Computed values

α-quartz GeO<sub>2</sub> in P3<sub>1</sub>21, substitutional gadolinium on the germanium site by r²SCAN with HSE06 band edges (remark: an unsure finite-size correction; the carriers may be the host's own; a charge may not be stable; the host's gap may be too narrow; the carriers probably lie mostly on the host's atoms; this method missed its lab check; 4f levels left out) -> trap level E<sub>t</sub> − E<sub>v</sub> (3+/2+) 0.60 eV, trap depth E<sub>c</sub> − E<sub>t</sub> (3+/2+) 4.88 eV
hafnon (HfSiO<sub>4</sub>), interstitial nitrogen atom by r²SCAN with HSE06 band edges (remark: a lower state may be missing; a charge may not be stable; an unsure finite-size correction; the carriers may be the host's own; the host's gap may be too narrow) -> trap level E<sub>t</sub> − E<sub>v</sub> (5+/4+) 0.04 eV, trap depth E<sub>c</sub> − E<sub>t</sub> (5+/4+) 7.21 eV
corundum (Al<sub>2</sub>O<sub>3</sub>), substitutional magnesium on the aluminum site adjacent to an interstitial hydrogen atom, N↑ − N↓ equivalent to 1 μB at q = -1 and 0 μB at q = -2, higher-lying local minimum at q = -1 by DD-r²SCAN (remark: one charge is never the lowest (negative U); the pair isn't bound at some charges) -> trap level E<sub>t</sub> − E<sub>v</sub> (-/2-) 6.40 eV, trap depth E<sub>c</sub> − E<sub>t</sub> (-/2-) 3.74 eV
m-HfO<sub>2</sub>, substitutional silicon on the hafnium site adjacent to substitutional silicon on the hafnium site, μ<sub>tot</sub>(q = 0) = 0 μB, μ<sub>tot</sub>(q = -1) = 1 μB by r²SCAN (remark: one charge is never the lowest (negative U); this method missed its lab check) -> trap level E<sub>t</sub> − E<sub>v</sub> (0/-) 4.06 eV, trap depth E<sub>c</sub> − E<sub>t</sub> (0/-) 0.52 eV
monoclinic Ga<sub>2</sub>O<sub>3</sub>, substitutional aluminum on the gallium site adjacent to an oxygen monovacancy, 6 O around the Ga site (mean 2.00 Å) and 3 Ga around the O site (mean 1.87 Å), M = 1 μ_B for charge +1, 0 μ_B for charge 0, charge +1 in its metastable form by HSE06 (remark: one charge is never the lowest (negative U); the pair isn't bound at some charges) -> trap level E<sub>t</sub> − E<sub>v</sub> (+/0) 2.02 eV, trap depth E<sub>c</sub> − E<sub>t</sub> (+/0) 2.19 eV
cubic GaAl<sub>3</sub>P<sub>4</sub> in P-43m, substitutional chromium on the gallium site, ordered alloy by HSE06 (remark: less sure for a partly filled d or f shell; a charge may not be stable; this method missed its lab check) -> trap level E<sub>t</sub> − E<sub>v</sub> (-/2-) 2.28 eV, trap depth E<sub>c</sub> − E<sub>t</sub> (-/2-) 0.02 eV
stibnite Sb<sub>2</sub>S<sub>3</sub>, substitutional erbium on the antimony site, Wyckoff 4c, CN = 5 (S), d<sub>avg</sub> = 2.70 Å by HSE06 (remark: a lower state may be missing; the carriers may be the host's own; 4f levels left out) -> trap level E<sub>t</sub> − E<sub>v</sub> (2+/0) 0.43 eV, trap depth E<sub>c</sub> − E<sub>t</sub> (2+/0) 1.40 eV, trap level E<sub>t</sub> − E<sub>v</sub> (0/2-) 1.48 eV, trap depth E<sub>c</sub> − E<sub>t</sub> (0/2-) 0.36 eV
cubic Sc<sub>2</sub>O<sub>3</sub> in Ia-3, interstitial tungsten atom by HSE06 (remark: a lower state may be missing; spin-orbit coupling matters here, and is left out; less sure for a partly filled d or f shell; a charge may not be stable; the host's gap may be too narrow; this method missed its lab check) -> trap level E<sub>t</sub> − E<sub>v</sub> (3+/2+) 3.07 eV, trap depth E<sub>c</sub> − E<sub>t</sub> (3+/2+) 2.65 eV, trap level E<sub>t</sub> − E<sub>v</sub> (2+/+) 3.28 eV, trap depth E<sub>c</sub> − E<sub>t</sub> (2+/+) 2.43 eV
rutile TiO2 in P42/mnm, interstitial H, net spin 0 μB at charge +1 and 1 μB at charge 0 by DD-r²SCAN (remark: depends on the cell's size) -> trap level E<sub>t</sub> − E<sub>v</sub> (+/0) 3.21 eV, trap depth E<sub>c</sub> − E<sub>t</sub> (+/0) 0.27 eV
HfZrO<sub>4</sub> in Pc, substitutional scandium on the hafnium site adjacent to an oxygen monovacancy, O site, CN = 2 Hf + 1 Zr, ⟨d⟩ = 2.11 Å, M = 1 μB (q = +2) and 0 μB (q = +1) by r²SCAN (remark: one charge would lose its carrier to a band; the host itself traps this carrier about as well; this method missed its lab check) -> trap level E<sub>t</sub> − E<sub>v</sub> (2+/+) -0.21 eV, trap depth E<sub>c</sub> − E<sub>t</sub> (2+/+) 4.68 eV
V atom inserted into amorphous Si<sub>3</sub>N<sub>4</sub>, averaged over the lowest-energy site in each cell by HSE06 on r²SCAN geometries (remark: not checked against measurements; a learned potential made the glass; the guest binds to a flaw of the glass in some cells; charge or spin leaves the guest in some cells; inside a band) -> trap level E<sub>t</sub> − E<sub>v</sub> (4+/3+) -0.53 eV
zinc-blende ZnS in F-43m, interstitial phosphorus atom by G0W0@r²SCAN + r²SCAN relaxation energies (remark: a lower state may be missing; a charge may not be stable; the host's gap may be too narrow; not converged with the cell's size; not checked against measurements) -> trap level E<sub>t</sub> − E<sub>v</sub> (2+/+) 0.83 eV
Dy2O3 in Ia-3, Pd on Dy's site, on the 8a site with 6 O neighbours at a mean 2.28 Å by HSE06 (remark: less sure for a partly filled d or f shell; a charge may not be stable; the carriers may be the host's own; the host's gap may be too narrow) -> trap level E<sub>t</sub> − E<sub>v</sub> (3+/+) 0.01 eV, trap depth E<sub>c</sub> − E<sub>t</sub> (3+/+) 5.46 eV
4H-SiC in P6<sub>3</sub>mc, substitutional chlorine on the carbon site adjacent to substitutional vanadium on the silicon site, on h-site C and h-site Si, spin moment 2 μB for charge 0 and 3 μB for charge -1, metastable state at charge 0 by r²SCAN (remark: the spin is unsure; depends on the cell's size; this method missed its lab check) -> trap level E<sub>t</sub> − E<sub>v</sub> (0/-) 2.38 eV, trap depth E<sub>c</sub> − E<sub>t</sub> (0/-) 0.23 eV
single Rh impurity atom in glassy SiOₓ with x = 1.5, averaged over the lowest-energy site in each cell by r²SCAN (remark: not checked against measurements; the glass is a bond-switching model) -> trap level E<sub>t</sub> − E<sub>v</sub> (+/0) 1.22 eV, trap level E<sub>t</sub> − E<sub>v</sub> (0/-) 1.63 eV
cubic ZnTe in F-43m, zinc monovacancy, most favourable atomic arrangement for each defect charge by HSEsol (remark: the spin is unsure; not checked against measurements) -> trap level E<sub>t</sub> − E<sub>v</sub> (0/-) 0.21 eV, ∂(ε(0/-1) − E<sub>VBM</sub>)/∂P -106 meV/GPa, d[E<sub>C</sub> − ε(0/-1)]/dP 207 meV/GPa
1T-HfS<sub>2</sub> in P-3m1, substitutional gold on the hafnium site by r²SCAN+rVV10 with HSE06 band edges (remark: spin-orbit coupling matters here, and is left out; a charge may not be stable; less sure for a partly filled d or f shell) -> trap level E<sub>t</sub> − E<sub>v</sub> (0/-) 0.71 eV, trap depth E<sub>c</sub> − E<sub>t</sub> (0/-) 1.15 eV
cubic InAl<sub>3</sub>As<sub>4</sub> in P-43m, substitutional gold on the aluminum site, ordered alloy by r²SCAN with HSE06 band edges (remark: spin-orbit coupling matters here, and is left out; less sure for a partly filled d or f shell) -> trap level E<sub>t</sub> − E<sub>v</sub> (-/2-) 1.24 eV, trap depth E<sub>c</sub> − E<sub>t</sub> (-/2-) 0.91 eV
c-Si, interstitial fluorine atom adjacent to an interstitial oxygen atom, μ<sub>tot</sub>(q = +1) = 0 μB, μ<sub>tot</sub>(q = 0) = 1 μB by r²SCAN (remark: one charge is never the lowest (negative U); this method missed its lab check) -> trap level E<sub>t</sub> − E<sub>v</sub> (+/0) 0.75 eV, trap depth E<sub>c</sub> − E<sub>t</sub> (+/0) 0.02 eV
rhombohedral LaAlO<sub>3</sub> in R-3c, substitutional palladium on the aluminum site by DD-RSH-CAM (remark: less sure for a partly filled d or f shell; r2SCAN misplaces the host's 4f levels; the host's gap may be too wide) -> trap level E<sub>t</sub> − E<sub>v</sub> (-/3-) 5.19 eV, trap depth E<sub>c</sub> − E<sub>t</sub> (-/3-) 1.23 eV
orthorhombic Si<sub>2</sub>N<sub>2</sub>O in Cmc2<sub>1</sub>, substitutional aluminum on the silicon site adjacent to a nitrogen antisite on the oxygen site, most favourable atomic arrangement for each defect charge by DD-r²SCAN (remark: the pair may not be bound; not checked against measurements) -> trap level E<sub>t</sub> − E<sub>v</sub> (-/2-) 4.55 eV, ∂(ε(-1/-2) − E<sub>VBM</sub>)/∂P 3 meV/GPa, d[E<sub>C</sub> − ε(-1/-2)]/dP 60 meV/GPa
c-BN, interstitial silver atom by G0W0@r²SCAN + r²SCAN relaxation energies (remark: a lower state may be missing; not converged with the cell's size; less sure for a partly filled d or f shell; an unsure finite-size correction; the host's gap may be too narrow; the guest may have taken a host atom's site; not checked against measurements) -> trap level E<sub>t</sub> − E<sub>v</sub> (2+/+) 1.05 eV
cubic CaF<sub>2</sub>, substitutional carbon on the fluorine site by r²SCAN with HSE06 band edges (remark: an unsure finite-size correction; the host's gap may be too narrow) -> trap level E<sub>t</sub> − E<sub>v</sub> (5+/3+) 2.30 eV, trap depth E<sub>c</sub> − E<sub>t</sub> (5+/3+) 7.14 eV, trap level E<sub>t</sub> − E<sub>v</sub> (3+/2+) 3.24 eV, trap depth E<sub>c</sub> − E<sub>t</sub> (3+/2+) 6.21 eV
zinc-blende InP in F-43m, Cd on In's site next to P on In's site, in its lowest form at each charge by r²SCAN (remark: one charge would lose its carrier to a band) -> trap level E<sub>t</sub> − E<sub>v</sub> (0/-) 1.06 eV, ∂(ε(0/-1) − E<sub>VBM</sub>)/∂P -5 meV/GPa, d[E<sub>C</sub> − ε(0/-1)]/dP 90 meV/GPa
hexagonal La2O3 in P-3m1, C on La's site, net spin 1 μB at charge -2 and 2 μB at charge -3, in a metastable form at charge -2 by r²SCAN (remark: one charge is never the lowest (negative U); the same atoms are lower as another defect; this method missed its lab check) -> trap level E<sub>t</sub> − E<sub>v</sub> (2-/3-) 2.76 eV, trap depth E<sub>c</sub> − E<sub>t</sub> (2-/3-) 1.47 eV
cubic Y<sub>2</sub>O<sub>3</sub> in Ia-3, interstitial nickel atom by r²SCAN with HSE06 band edges (remark: a lower state may be missing; less sure for a partly filled d or f shell; an unsure finite-size correction; the carriers may be the host's own; a charge may not be stable; the host's gap may be too narrow) -> trap level E<sub>t</sub> − E<sub>v</sub> (4+/3+) 0.32 eV, trap depth E<sub>c</sub> − E<sub>t</sub> (4+/3+) 5.34 eV
B4 ZnO, substitutional copper on the zinc site adjacent to a zinc monovacancy, μ<sub>tot</sub>(q = +1) = 4 μB, μ<sub>tot</sub>(q = 0) = 3 μB by HISS (remark: the spin is unsure; this method missed its lab check) -> trap level E<sub>t</sub> − E<sub>v</sub> (+/0) 0.88 eV, trap depth E<sub>c</sub> − E<sub>t</sub> (+/0) 2.58 eV
diamond-cubic Ge in Fd-3m, substitutional carbon impurity adjacent to a substitutional sulfur impurity, μ<sub>tot</sub>(q = +1) = 1 μB, μ<sub>tot</sub>(q = 0) = 0 μB by r²SCAN (remark: this method missed its lab check) -> trap level E<sub>t</sub> − E<sub>v</sub> (+/0) 0.09 eV, trap depth E<sub>c</sub> − E<sub>t</sub> (+/0) 0.36 eV
orthorhombic Si<sub>2</sub>CN<sub>4</sub> in Aea2, substitutional manganese on the silicon site by DD-RSH-CAM (remark: less sure for a partly filled d or f shell; the carriers may be the host's own; a charge may not be stable; this method missed its lab check) -> trap level E<sub>t</sub> − E<sub>v</sub> (2+/+) 0.78 eV, trap depth E<sub>c</sub> − E<sub>t</sub> (2+/+) 6.68 eV
Cr adatom on freestanding monolayer 1T-SnS<sub>2</sub> by r²SCAN+rVV10 with spin–orbit coupling (remark: the adatom has sunk in, nearly as a split interstitial; such values missed their lab check) -> trap level E<sub>t</sub> − E<sub>v</sub> (+/0) 1.05 eV, trap depth E<sub>c</sub> − E<sub>t</sub> (+/0) 0.90 eV, vacuum-referenced (+1/0) charge transition level -6.06 eV
silver interstitial in amorphous Zn<sub>2</sub>SiO<sub>4</sub>, averaged over the lowest-energy site in each cell by DD-PBE0 on r²SCAN geometries (remark: not checked against measurements; a learned potential made the glass) -> trap level E<sub>t</sub> − E<sub>v</sub> (2+/+) 1.13 eV
α-TeO<sub>2</sub> in P4<sub>1</sub>2<sub>1</sub>2, substitutional vanadium on the tellurium site by G0W0@r²SCAN + r²SCAN relaxation energies (remark: less sure for a partly filled d or f shell; the host's gap may be too narrow; not converged with the cell's size; not checked against measurements) -> trap level E<sub>t</sub> − E<sub>v</sub> (+/0) 2.34 eV